Relaxed structures from a DFT study of these cases:
- a 2-atom Fe cluster on bare CoSi2(111), ending in a Si-Co-Si trilayer
- a single Fe adatom on bare CoSi2(111), ending in a Si-Co-Si trilayer
- a 3-atom Fe cluster on bare CoSi2(111), ending in a Si-Co-Si trilayer
- a 4-atom Fe cluster on bare CoSi2(111), ending in a Si-Co-Si trilayer
- a 5-atom Fe cluster on bare CoSi2(111), ending in a Si-Co-Si trilayer
- a 6-atom Fe cluster on bare CoSi2(111), ending in a Si-Co-Si trilayer

They can include metastable forms and reference structures, such as a clean host or a free molecule. Learned potentials proposed many of the starting structures, and made any amorphous part.

A slab (Co27Fe4Si54, net moment 10.3 μB), relaxed in RPBE with the first 27 atoms held:
85
Lattice="11.2586 0 0 -5.6293 9.7502 0 0 0 26.1" pbc="T T F"
Si 0 0 2
Si 3.753 0 2
Si 7.506 0 2
Si -1.876 3.25 2
Si 1.876 3.25 2
Si 5.629 3.25 2
Si -3.753 6.5 2
Si 0 6.5 2
Si 3.753 6.5 2
Co 0 2.167 2.766
Co 3.753 2.167 2.766
Co 7.506 2.167 2.766
Co -1.876 5.417 2.766
Co 1.876 5.417 2.766
Co 5.629 5.417 2.766
Co -3.753 8.667 2.766
Co 0 8.667 2.766
Co 3.753 8.667 2.766
Si 1.876 1.083 3.532
Si 5.629 1.083 3.532
Si 9.382 1.083 3.532
Si 0 4.333 3.532
Si 3.753 4.333 3.532
Si 7.506 4.333 3.532
Si -1.876 7.584 3.532
Si 1.876 7.584 3.532
Si 5.629 7.584 3.532
Si 0.013 2.174 5.059
Si 3.74 2.174 5.059
Si 7.505 2.172 5.057
Si -1.881 5.42 5.062
Si 1.876 5.402 5.059
Si 5.634 5.419 5.062
Si -3.753 8.662 5.062
Si -0.005 8.664 5.057
Si 3.757 8.664 5.057
Co 1.876 1.079 5.936
Co 5.618 1.09 5.916
Co 9.393 1.09 5.916
Co -0.004 4.335 5.936
Co 3.756 4.336 5.936
Co 7.505 4.325 5.929
Co -1.869 7.588 5.929
Co 1.876 7.571 5.916
Co 5.622 7.588 5.929
Si 7.505 0 6.725
Si -1.875 3.265 6.782
Si 1.876 3.25 6.765
Si 5.627 3.265 6.782
Si -3.753 6.5 6.763
Si -0.012 6.491 6.782
Si 3.764 6.491 6.782
Si -5.616 9.744 6.782
Si -1.89 9.745 6.782
Si 5.652 1.071 8.168
Si 9.36 1.071 8.168
Si 1.876 7.609 8.168
Si 1.876 1.057 8.27
Si -0.023 4.347 8.27
Si 3.776 4.347 8.27
Si 7.505 4.324 8.26
Si -1.868 7.588 8.26
Si 5.621 7.588 8.26
Co 7.506 0 9.136
Co 1.876 3.25 9.099
Co -3.753 6.5 9.092
Co 3.774 0.002 9.169
Co 11.237 0.002 9.169
Co 5.638 3.232 9.17
Co 9.372 3.232 9.169
Co 0.011 6.518 9.169
Co 3.741 6.518 9.169
Si -1.892 5.426 9.753
Si 5.645 5.426 9.753
Si -3.753 8.649 9.752
Si 0.102 2.226 9.902
Si 3.65 2.226 9.903
Si 1.876 5.299 9.902
Si 7.506 2.348 10.145
Si -0.157 8.577 10.145
Si 3.909 8.577 10.145
Fe 5.583 1.111 10.512
Fe 9.429 1.111 10.513
Fe 1.876 7.53 10.513
Fe 7.505 0.001 11.557

A slab (Co27Fe4Si54, net moment 11.6 μB), relaxed in RPBE with the first 27 atoms held:
85
Lattice="11.2586 0 0 -5.6293 9.7502 0 0 0 26.1" pbc="T T F"
Si 0 0 2
Si 3.753 0 2
Si 7.506 0 2
Si -1.876 3.25 2
Si 1.876 3.25 2
Si 5.629 3.25 2
Si -3.753 6.5 2
Si 0 6.5 2
Si 3.753 6.5 2
Co 0 2.167 2.766
Co 3.753 2.167 2.766
Co 7.506 2.167 2.766
Co -1.876 5.417 2.766
Co 1.876 5.417 2.766
Co 5.629 5.417 2.766
Co -3.753 8.667 2.766
Co 0 8.667 2.766
Co 3.753 8.667 2.766
Si 1.876 1.083 3.532
Si 5.629 1.083 3.532
Si 9.382 1.083 3.532
Si 0 4.333 3.532
Si 3.753 4.333 3.532
Si 7.506 4.333 3.532
Si -1.876 7.584 3.532
Si 1.876 7.584 3.532
Si 5.629 7.584 3.532
Si 0.005 2.166 5.061
Si 3.731 2.179 5.05
Si 7.507 2.172 5.062
Si -1.877 5.417 5.062
Si 1.879 5.412 5.061
Si 5.627 5.417 5.066
Si -3.754 8.669 5.066
Si -0.005 8.663 5.063
Si 3.753 8.667 5.062
Co 1.881 1.089 5.939
Co 5.605 1.098 5.893
Co 9.384 1.09 5.92
Co 0 4.333 5.922
Co 3.751 4.326 5.939
Co 7.509 4.331 5.939
Co -1.873 7.581 5.938
Co 1.872 7.578 5.92
Co 5.626 7.585 5.924
Si 1.878 9.749 6.726
Si 0 0.004 6.766
Si -1.871 3.25 6.782
Si 1.871 3.253 6.79
Si 5.632 3.273 6.778
Si 0.003 6.496 6.782
Si 3.749 6.497 6.766
Si 7.503 6.502 6.784
Si -1.895 9.736 6.778
Si 5.625 1.086 8.127
Si 1.897 1.067 8.277
Si 9.363 1.069 8.254
Si 0.001 4.333 8.256
Si 3.777 4.323 8.277
Si 7.495 4.331 8.277
Si -1.88 7.594 8.277
Si 1.879 7.607 8.254
Si 5.625 7.585 8.261
Co 7.444 0.035 9.09
Co 11.247 0.01 9.102
Co -1.87 3.249 9.133
Co 1.871 3.253 9.143
Co -3.749 6.498 9.132
Co 0.004 6.496 9.134
Co 3.739 6.504 9.102
Co 5.657 3.218 9.175
Co -1.834 9.741 9.175
Si 0.005 2.163 9.791
Si -1.874 5.415 9.794
Si 1.882 5.414 9.791
Si 5.617 5.438 9.777
Si -3.778 8.667 9.777
Si 3.749 8.669 9.833
Si 3.635 2.234 9.952
Si 7.646 2.218 10.032
Si 0.027 8.519 10.038
Fe 5.56 1.122 10.491
Fe 2.032 9.665 11.458
Fe 6.704 1.93 12.28
Fe -0.188 9.485 12.286

A slab (Co27Fe5Si54, net moment 14.5 μB), relaxed in r2SCAN+rVV10 with the first 27 atoms held:
86
Lattice="11.2586 0 0 -5.6293 9.7502 0 0 0 26.1" pbc="T T F"
Si 0 0 2
Si 3.753 0 2
Si 7.506 0 2
Si -1.876 3.25 2
Si 1.876 3.25 2
Si 5.629 3.25 2
Si -3.753 6.5 2
Si 0 6.5 2
Si 3.753 6.5 2
Co 0 2.167 2.766
Co 3.753 2.167 2.766
Co 7.506 2.167 2.766
Co -1.876 5.417 2.766
Co 1.876 5.417 2.766
Co 5.629 5.417 2.766
Co -3.753 8.667 2.766
Co 0 8.667 2.766
Co 3.753 8.667 2.766
Si 1.876 1.083 3.532
Si 5.629 1.083 3.532
Si 9.382 1.083 3.532
Si 0 4.333 3.532
Si 3.753 4.333 3.532
Si 7.506 4.333 3.532
Si -1.876 7.584 3.532
Si 1.876 7.584 3.532
Si 5.629 7.584 3.532
Si 0.001 2.162 5.043
Si 3.744 2.175 5.046
Si 7.501 2.159 5.037
Si -1.878 5.416 5.033
Si 1.875 5.413 5.041
Si 5.621 5.415 5.03
Si -3.765 8.68 5.03
Si 0.004 8.679 5.043
Si 3.746 8.679 5.037
Co -0.012 4.328 5.845
Co 7.501 4.327 5.835
Co -1.888 7.6 5.828
Co 5.616 7.591 5.837
Co 1.872 1.076 5.861
Co 5.622 1.091 5.861
Co 9.377 1.09 5.865
Co 3.754 4.346 5.867
Co 1.88 7.588 5.851
Si 7.496 0.004 6.627
Si 1.871 3.252 6.634
Si 0.001 6.501 6.585
Si 7.496 6.503 6.606
Si -0.013 0.021 6.657
Si 3.751 0.02 6.657
Si -1.874 3.247 6.657
Si 5.608 3.247 6.66
Si 3.732 6.503 6.66
Si 7.49 4.356 8.034
Si -1.916 7.577 8.036
Si 5.643 7.576 8.035
Si -0.008 4.331 8.131
Si 1.878 7.567 8.139
Si 1.876 1.079 8.153
Si 5.603 1.11 8.153
Si 9.393 1.106 8.157
Si 3.757 4.35 8.163
Co 7.493 0.004 8.932
Co 1.867 3.259 8.931
Co -0.03 6.497 8.903
Co -1.895 3.282 9.014
Co 5.633 3.272 9.01
Co 3.763 6.521 9.013
Co 7.491 6.491 8.978
Co -1.875 9.744 9.003
Co 5.626 9.741 8.998
Si -0.001 2.178 9.539
Si 3.733 2.181 9.54
Si 1.878 5.408 9.593
Si 7.493 2.059 9.673
Si 0.087 8.749 9.716
Si 3.647 8.742 9.672
Si 5.479 5.344 9.9
Si -3.756 8.834 9.877
Si -1.739 5.336 9.969
Fe 7.492 4.286 10.325
Fe -1.837 7.625 10.314
Fe 5.577 7.623 10.324
Fe 0.108 6.602 11.153
Fe -3.74 6.53 11.339

A slab (Co27Fe5Si54, net moment 15.4 μB), relaxed in r2SCAN+rVV10 with the first 27 atoms held:
86
Lattice="11.2586 0 0 -5.6293 9.7502 0 0 0 26.1" pbc="T T F"
Si 0 0 2
Si 3.753 0 2
Si 7.506 0 2
Si -1.876 3.25 2
Si 1.876 3.25 2
Si 5.629 3.25 2
Si -3.753 6.5 2
Si 0 6.5 2
Si 3.753 6.5 2
Co 0 2.167 2.766
Co 3.753 2.167 2.766
Co 7.506 2.167 2.766
Co -1.876 5.417 2.766
Co 1.876 5.417 2.766
Co 5.629 5.417 2.766
Co -3.753 8.667 2.766
Co 0 8.667 2.766
Co 3.753 8.667 2.766
Si 1.876 1.083 3.532
Si 5.629 1.083 3.532
Si 9.382 1.083 3.532
Si 0 4.333 3.532
Si 3.753 4.333 3.532
Si 7.506 4.333 3.532
Si -1.876 7.584 3.532
Si 1.876 7.584 3.532
Si 5.629 7.584 3.532
Si -0.005 2.168 5.039
Si 3.762 2.175 5.037
Si 7.498 2.171 5.046
Si -1.883 5.425 5.042
Si 1.877 5.422 5.041
Si 5.63 5.41 5.03
Si -3.749 8.652 5.029
Si -0.005 8.663 5.046
Si 3.747 8.666 5.034
Co 1.889 1.071 5.811
Co -0.013 4.336 5.839
Co 3.763 4.339 5.85
Co 5.627 7.573 5.829
Co 5.617 1.082 5.855
Co 9.373 1.085 5.853
Co 7.498 4.344 5.856
Co -1.89 7.59 5.87
Co 1.878 7.591 5.863
Si 7.492 0.009 6.648
Si 11.246 0.005 6.597
Si 5.629 3.247 6.641
Si 1.873 3.262 6.58
Si 9.366 3.255 6.64
Si -0.008 6.507 6.636
Si 3.737 6.497 6.646
Si -3.749 6.497 6.664
Si -1.87 9.748 6.661
Si 1.843 1.093 8.009
Si 5.615 7.604 8.027
Si 5.611 1.07 8.148
Si 9.396 1.065 8.139
Si 0.008 4.343 8.122
Si 3.735 4.353 8.139
Si 7.5 4.359 8.148
Si -1.894 7.598 8.164
Si 1.892 7.57 8.157
Co 1.862 3.228 8.895
Co 5.626 3.241 8.947
Co 9.373 3.254 8.948
Co -0.008 6.503 8.932
Co -5.598 9.749 8.941
Co 3.713 0.028 9.015
Co 7.499 0.007 8.958
Co 3.771 6.513 8.981
Co 7.478 6.525 9.016
Si 7.495 2.178 9.539
Si -1.885 5.419 9.546
Si -0.01 8.67 9.543
Si 1.865 5.427 9.601
Si -0.078 2.228 9.67
Si 3.842 2.246 9.738
Si 5.616 5.3 9.692
Si 3.647 8.715 9.749
Si -3.628 8.588 9.911
Fe 5.589 7.542 10.325
Fe 1.914 1.105 10.356
Fe 2.011 3.282 11.19
Fe 11.231 0.034 11.265
Fe 1.713 1.215 12.624

A slab (Co27Fe5Si54, net moment 15.2 μB), relaxed in r2SCAN+rVV10 with the first 27 atoms held:
86
Lattice="11.2586 0 0 -5.6293 9.7502 0 0 0 26.1" pbc="T T F"
Si 0 0 2
Si 3.753 0 2
Si 7.506 0 2
Si -1.876 3.25 2
Si 1.876 3.25 2
Si 5.629 3.25 2
Si -3.753 6.5 2
Si 0 6.5 2
Si 3.753 6.5 2
Co 0 2.167 2.766
Co 3.753 2.167 2.766
Co 7.506 2.167 2.766
Co -1.876 5.417 2.766
Co 1.876 5.417 2.766
Co 5.629 5.417 2.766
Co -3.753 8.667 2.766
Co 0 8.667 2.766
Co 3.753 8.667 2.766
Si 1.876 1.083 3.532
Si 5.629 1.083 3.532
Si 9.382 1.083 3.532
Si 0 4.333 3.532
Si 3.753 4.333 3.532
Si 7.506 4.333 3.532
Si -1.876 7.584 3.532
Si 1.876 7.584 3.532
Si 5.629 7.584 3.532
Si -0.023 2.178 5.03
Si 3.752 2.177 5.038
Si 7.508 2.166 5.046
Si -1.88 5.419 5.043
Si 1.873 5.422 5.046
Si 5.62 5.418 5.033
Si -3.754 8.665 5.028
Si 0 8.668 5.037
Si 3.743 8.671 5.033
Co 1.855 1.094 5.807
Co 5.625 1.089 5.845
Co 7.492 4.338 5.846
Co 5.627 7.589 5.836
Co 9.382 1.082 5.875
Co -0.01 4.332 5.854
Co 3.756 4.335 5.868
Co -1.885 7.589 5.851
Co 1.873 7.597 5.858
Si 3.758 0.007 6.602
Si 11.235 0.001 6.646
Si 1.872 3.276 6.637
Si 9.363 3.258 6.642
Si -3.748 6.495 6.638
Si -0.005 6.506 6.632
Si 7.492 0.012 6.653
Si 5.628 3.247 6.651
Si 3.728 6.501 6.653
Si 1.855 1.068 7.966
Si 5.593 7.581 8.031
Si 5.615 1.082 8.138
Si 0.016 4.336 8.142
Si 7.493 4.345 8.136
Si -1.875 7.595 8.128
Si 9.409 1.054 8.172
Si 3.735 4.357 8.163
Si 1.88 7.588 8.151
Co 3.715 0.052 8.944
Co 9.362 3.258 8.946
Co -0.018 6.515 8.932
Co 7.487 0.013 8.96
Co 1.892 3.237 8.98
Co 5.622 3.255 8.967
Co 3.757 6.52 8.989
Co 7.469 6.499 8.967
Co -5.595 9.71 9.06
Si 7.493 2.177 9.548
Si -1.887 5.421 9.532
Si 1.857 5.44 9.54
Si -0.02 8.681 9.631
Si -0.129 2.253 9.705
Si 5.61 5.341 9.685
Si 3.632 8.709 9.731
Si 3.881 2.255 9.84
Si -3.587 8.544 9.762
Fe 1.806 1.186 10.205
Fe 5.627 7.625 10.327
Fe -1.995 9.685 11.274
Fe -4.473 9.48 11.828
Fe 2.74 1.974 12.056

A slab (Co27Fe5Si54, net moment 14.7 μB), relaxed in r2SCAN+rVV10 with the first 27 atoms held:
86
Lattice="11.2586 0 0 -5.6293 9.7502 0 0 0 26.1" pbc="T T F"
Si 0 0 2
Si 3.753 0 2
Si 7.506 0 2
Si -1.876 3.25 2
Si 1.876 3.25 2
Si 5.629 3.25 2
Si -3.753 6.5 2
Si 0 6.5 2
Si 3.753 6.5 2
Co 0 2.167 2.766
Co 3.753 2.167 2.766
Co 7.506 2.167 2.766
Co -1.876 5.417 2.766
Co 1.876 5.417 2.766
Co 5.629 5.417 2.766
Co -3.753 8.667 2.766
Co 0 8.667 2.766
Co 3.753 8.667 2.766
Si 1.876 1.083 3.532
Si 5.629 1.083 3.532
Si 9.382 1.083 3.532
Si 0 4.333 3.532
Si 3.753 4.333 3.532
Si 7.506 4.333 3.532
Si -1.876 7.584 3.532
Si 1.876 7.584 3.532
Si 5.629 7.584 3.532
Si -0.007 2.167 5.037
Si 3.755 2.161 5.034
Si 7.509 2.151 5.025
Si -1.867 5.42 5.03
Si 1.877 5.406 5.028
Si 5.625 5.415 5.029
Si -3.741 8.676 5.027
Si -0.006 8.676 5.023
Si 3.747 8.678 5.025
Co 7.504 4.32 5.829
Co 1.87 7.585 5.829
Co 5.628 7.6 5.836
Co 1.873 1.081 5.855
Co 5.638 1.081 5.871
Co 9.374 1.075 5.877
Co 0.004 4.339 5.869
Co 3.756 4.328 5.867
Co -1.868 7.592 5.861
Si -3.743 6.507 6.605
Si 3.751 6.493 6.62
Si 0.002 0.021 6.672
Si 3.751 0.01 6.662
Si 7.502 0.003 6.678
Si -1.858 3.242 6.66
Si 1.876 3.243 6.672
Si 5.614 3.236 6.673
Si -0.008 6.498 6.666
Si 7.517 4.335 8.03
Si 1.884 7.563 8.03
Si 5.634 7.58 8.049
Si 1.855 1.091 8.146
Si -1.88 7.57 8.148
Si 5.643 1.09 8.163
Si 9.38 1.091 8.166
Si -0.009 4.345 8.162
Si 3.754 4.34 8.153
Co 7.488 6.473 8.937
Co 3.745 0.014 8.959
Co 1.878 3.254 8.981
Co 5.647 3.263 9.016
Co 9.365 3.266 8.987
Co 0.019 6.516 9.007
Co 3.759 6.512 8.968
Co 1.881 9.715 9.024
Co 5.619 9.741 9.011
Si -0.003 2.178 9.56
Si 3.747 2.164 9.564
Si 7.513 2.064 9.68
Si -1.77 5.449 9.718
Si -3.675 8.739 9.716
Si -0.11 8.724 9.696
Si 1.849 5.314 9.762
Si 5.54 5.346 9.846
Si 3.755 8.847 9.917
Fe 7.546 4.301 10.346
Fe 1.828 7.599 10.313
Fe 5.654 7.619 10.359
Fe -3.631 6.585 11.218
Fe 3.722 6.527 11.265

A slab (Co27Fe5Si54, net moment 15.6 μB), relaxed in r2SCAN+rVV10 with the first 27 atoms held:
86
Lattice="11.2586 0 0 -5.6293 9.7502 0 0 0 26.1" pbc="T T F"
Si 0 0 2
Si 3.753 0 2
Si 7.506 0 2
Si -1.876 3.25 2
Si 1.876 3.25 2
Si 5.629 3.25 2
Si -3.753 6.5 2
Si 0 6.5 2
Si 3.753 6.5 2
Co 0 2.167 2.766
Co 3.753 2.167 2.766
Co 7.506 2.167 2.766
Co -1.876 5.417 2.766
Co 1.876 5.417 2.766
Co 5.629 5.417 2.766
Co -3.753 8.667 2.766
Co 0 8.667 2.766
Co 3.753 8.667 2.766
Si 1.876 1.083 3.532
Si 5.629 1.083 3.532
Si 9.382 1.083 3.532
Si 0 4.333 3.532
Si 3.753 4.333 3.532
Si 7.506 4.333 3.532
Si -1.876 7.584 3.532
Si 1.876 7.584 3.532
Si 5.629 7.584 3.532
Si -0.018 2.168 5.022
Si 3.752 2.167 5.033
Si 7.512 2.165 5.032
Si -1.88 5.418 5.018
Si 1.877 5.424 5.027
Si 5.635 5.419 5.034
Si -3.752 8.65 5.027
Si 0.001 8.658 5.033
Si 3.749 8.669 5.035
Co 1.855 1.074 5.821
Co 5.632 1.086 5.843
Co -0.011 4.337 5.837
Co 9.386 1.086 5.877
Co 3.752 4.338 5.859
Co 7.52 4.336 5.857
Co -1.88 7.566 5.859
Co 1.877 7.578 5.869
Co 5.629 7.587 5.86
Si 1.881 3.252 6.624
Si 5.638 3.259 6.638
Si -1.871 9.738 6.607
Si 9.37 3.242 6.686
Si 0.001 6.512 6.676
Si 3.757 6.506 6.677
Si 7.496 6.498 6.675
Si 1.877 9.746 6.667
Si 5.613 9.737 6.682
Si 1.886 1.094 8.02
Si 0.02 4.332 8.04
Si 5.622 1.061 8.125
Si 3.724 4.337 8.146
Si 7.534 4.326 8.149
Si 9.388 1.084 8.17
Si -1.853 7.574 8.152
Si 1.851 7.575 8.168
Si 5.62 7.598 8.152
Co 5.641 3.259 8.926
Co -1.906 9.747 8.922
Co 0.019 0.012 9.026
Co 7.497 0.001 8.965
Co 1.856 3.218 8.977
Co -1.843 3.258 9.034
Co 0.002 6.466 9.011
Co 3.752 6.498 8.986
Co 7.497 6.498 8.981
Si 3.842 2.22 9.64
Si 7.502 2.168 9.562
Si 5.632 5.417 9.564
Si -0.005 8.661 9.639
Si 3.743 8.663 9.58
Si -1.976 5.481 9.731
Si -3.752 8.548 9.736
Si 1.97 5.473 9.793
Si -0.141 2.079 9.927
Fe 1.87 1.009 10.367
Fe -0.018 4.37 10.357
Fe 3.947 0.34 11.216
Fe 1.886 3.174 11.326
Fe 1.982 1.014 12.641

A slab (Co27Fe5Si54, net moment 15.6 μB), relaxed in r2SCAN+rVV10 with the first 27 atoms held:
86
Lattice="11.2586 0 0 -5.6293 9.7502 0 0 0 26.1" pbc="T T F"
Si 0 0 2
Si 3.753 0 2
Si 7.506 0 2
Si -1.876 3.25 2
Si 1.876 3.25 2
Si 5.629 3.25 2
Si -3.753 6.5 2
Si 0 6.5 2
Si 3.753 6.5 2
Co 0 2.167 2.766
Co 3.753 2.167 2.766
Co 7.506 2.167 2.766
Co -1.876 5.417 2.766
Co 1.876 5.417 2.766
Co 5.629 5.417 2.766
Co -3.753 8.667 2.766
Co 0 8.667 2.766
Co 3.753 8.667 2.766
Si 1.876 1.083 3.532
Si 5.629 1.083 3.532
Si 9.382 1.083 3.532
Si 0 4.333 3.532
Si 3.753 4.333 3.532
Si 7.506 4.333 3.532
Si -1.876 7.584 3.532
Si 1.876 7.584 3.532
Si 5.629 7.584 3.532
Si -0.001 2.166 5.032
Si 3.768 2.171 5.029
Si 7.504 2.167 5.034
Si -1.877 5.422 5.033
Si 1.881 5.419 5.035
Si 5.635 5.405 5.021
Si -3.744 8.649 5.023
Si 0 8.659 5.037
Si 3.748 8.666 5.029
Co 1.896 1.067 5.82
Co -0.007 4.333 5.845
Co 5.633 7.569 5.836
Co 5.626 1.077 5.861
Co 9.379 1.081 5.86
Co 3.77 4.334 5.857
Co 7.504 4.338 5.861
Co -1.882 7.587 5.878
Co 1.883 7.585 5.869
Si 11.254 0.001 6.619
Si 1.882 3.257 6.604
Si 7.502 0.001 6.676
Si 5.639 3.24 6.669
Si 9.374 3.251 6.664
Si -3.738 6.489 6.683
Si 0.003 6.501 6.662
Si 3.745 6.491 6.667
Si -1.859 9.744 6.685
Si 1.855 1.085 8.025
Si 5.625 7.597 8.04
Si 9.401 1.062 8.149
Si 0.016 4.338 8.132
Si 3.745 4.345 8.149
Si 5.622 1.064 8.157
Si 7.51 4.35 8.155
Si -1.881 7.593 8.174
Si 1.897 7.565 8.167
Co 1.871 3.218 8.919
Co 3.727 0.024 9.036
Co 7.508 0 8.984
Co 5.639 3.233 8.973
Co 9.381 3.249 8.969
Co 0.003 6.495 8.956
Co 3.783 6.509 8.997
Co 7.488 6.517 9.028
Co -5.591 9.745 8.967
Si 7.513 2.167 9.571
Si -1.871 5.411 9.575
Si 1.878 5.42 9.624
Si 0.004 8.659 9.577
Si -0.07 2.225 9.7
Si 5.628 5.292 9.718
Si 3.856 2.24 9.772
Si 3.656 8.707 9.776
Si -3.615 8.58 9.919
Fe 1.927 1.095 10.385
Fe 5.605 7.535 10.352
Fe 2.009 3.282 11.213
Fe 11.23 0.037 11.289
Fe 1.674 1.246 12.658

A slab (Co27Fe5Si54, net moment 14.7 μB), relaxed in r2SCAN+rVV10 with the first 27 atoms held:
86
Lattice="11.2586 0 0 -5.6293 9.7502 0 0 0 26.1" pbc="T T F"
Si 0 0 2
Si 3.753 0 2
Si 7.506 0 2
Si -1.876 3.25 2
Si 1.876 3.25 2
Si 5.629 3.25 2
Si -3.753 6.5 2
Si 0 6.5 2
Si 3.753 6.5 2
Co 0 2.167 2.766
Co 3.753 2.167 2.766
Co 7.506 2.167 2.766
Co -1.876 5.417 2.766
Co 1.876 5.417 2.766
Co 5.629 5.417 2.766
Co -3.753 8.667 2.766
Co 0 8.667 2.766
Co 3.753 8.667 2.766
Si 1.876 1.083 3.532
Si 5.629 1.083 3.532
Si 9.382 1.083 3.532
Si 0 4.333 3.532
Si 3.753 4.333 3.532
Si 7.506 4.333 3.532
Si -1.876 7.584 3.532
Si 1.876 7.584 3.532
Si 5.629 7.584 3.532
Si 0.002 2.164 5.029
Si 3.753 2.164 5.029
Si 7.507 2.164 5.027
Si -1.866 5.424 5.026
Si 1.878 5.425 5.04
Si 5.622 5.424 5.027
Si -3.752 8.666 5.043
Si 0.002 8.651 5.025
Si 3.752 8.652 5.025
Co 5.634 1.067 5.84
Co 9.38 1.067 5.84
Co 7.507 4.349 5.827
Co 1.877 1.104 5.861
Co -0.003 4.329 5.853
Co 3.758 4.329 5.853
Co -1.861 7.572 5.859
Co 1.878 7.598 5.877
Co 5.616 7.572 5.86
Si 5.625 3.25 6.603
Si -1.869 3.25 6.604
Si -3.752 6.521 6.647
Si -5.614 9.74 6.646
Si -1.89 9.74 6.646
Si 1.878 3.272 6.653
Si 0.018 6.488 6.661
Si 3.737 6.488 6.662
Si 1.878 9.739 6.677
Si 7.508 4.354 8.043
Si 5.627 1.046 8.056
Si 9.386 1.048 8.056
Si 1.878 1.067 8.146
Si -0.041 4.311 8.141
Si 3.797 4.311 8.141
Si -1.89 7.601 8.147
Si 5.646 7.601 8.148
Si 1.878 7.637 8.175
Co 5.704 3.189 8.936
Co 9.311 3.19 8.938
Co 0.001 0.012 8.965
Co 3.755 0.011 8.965
Co 1.879 3.278 8.958
Co 0.007 6.487 8.959
Co 3.749 6.486 8.96
Co 7.507 6.49 8.972
Co 7.507 0.087 9.075
Si 1.877 5.43 9.52
Si -3.752 8.666 9.536
Si 0.129 2.196 9.711
Si 3.626 2.193 9.713
Si -1.807 5.506 9.717
Si 5.564 5.507 9.718
Si -0.013 8.568 9.677
Si 3.767 8.568 9.677
Si 7.507 2.13 10.26
Fe 5.514 1.035 10.388
Fe 9.5 1.036 10.386
Fe 7.507 4.402 10.363
Fe -1.661 3.38 11.183
Fe 5.415 3.379 11.181

A slab (Co27Fe5Si54, net moment 12.3 μB), relaxed in RPBE with the first 27 atoms held:
86
Lattice="11.2586 0 0 -5.6293 9.7502 0 0 0 26.1" pbc="T T F"
Si 0 0 2
Si 3.753 0 2
Si 7.506 0 2
Si -1.876 3.25 2
Si 1.876 3.25 2
Si 5.629 3.25 2
Si -3.753 6.5 2
Si 0 6.5 2
Si 3.753 6.5 2
Co 0 2.167 2.766
Co 3.753 2.167 2.766
Co 7.506 2.167 2.766
Co -1.876 5.417 2.766
Co 1.876 5.417 2.766
Co 5.629 5.417 2.766
Co -3.753 8.667 2.766
Co 0 8.667 2.766
Co 3.753 8.667 2.766
Si 1.876 1.083 3.532
Si 5.629 1.083 3.532
Si 9.382 1.083 3.532
Si 0 4.333 3.532
Si 3.753 4.333 3.532
Si 7.506 4.333 3.532
Si -1.876 7.584 3.532
Si 1.876 7.584 3.532
Si 5.629 7.584 3.532
Si -0.006 2.169 5.067
Si 3.754 2.157 5.065
Si 7.509 2.152 5.056
Si -1.871 5.42 5.062
Si 1.876 5.407 5.059
Si 5.624 5.417 5.061
Si -3.74 8.675 5.058
Si -0.006 8.679 5.055
Si 3.745 8.679 5.055
Co 1.871 1.081 5.927
Co 5.639 1.083 5.947
Co 0.003 4.34 5.934
Co 3.755 4.323 5.931
Co 7.501 4.319 5.9
Co -1.866 7.592 5.934
Co 1.867 7.588 5.904
Co 5.626 7.605 5.906
Co 9.377 1.076 5.953
Si -3.746 6.505 6.72
Si 3.753 6.49 6.727
Si 0.002 0.019 6.791
Si 3.751 0.008 6.779
Si 7.504 0.004 6.792
Si -1.86 3.246 6.777
Si 1.876 3.246 6.784
Si 5.614 3.241 6.788
Si -0.01 6.497 6.784
Si 7.522 4.34 8.152
Si 1.883 7.556 8.152
Si 5.632 7.572 8.161
Si 1.856 1.088 8.265
Si 5.647 1.095 8.286
Si 9.388 1.098 8.285
Si -0.01 4.351 8.271
Si 3.755 4.353 8.26
Si -1.889 7.558 8.266
Co 3.747 0.004 9.118
Co 1.879 3.264 9.134
Co 3.763 6.513 9.103
Co 7.477 6.473 9.086
Co -1.884 3.271 9.151
Co 5.637 3.28 9.177
Co 0.013 6.508 9.175
Co 1.895 9.722 9.185
Co 5.622 9.737 9.188
Si 0.004 2.183 9.756
Si 3.744 2.162 9.757
Si 7.515 2.081 9.878
Si -1.787 5.464 9.945
Si -3.651 8.712 9.948
Si -0.105 8.721 9.916
Si 1.869 5.31 9.991
Si 5.468 5.326 10.16
Si 3.76 8.878 10.176
Fe 7.526 4.32 10.497
Fe 1.842 7.592 10.469
Fe 5.657 7.611 10.496
Fe 7.486 6.492 11.484
Fe 3.72 6.658 11.521
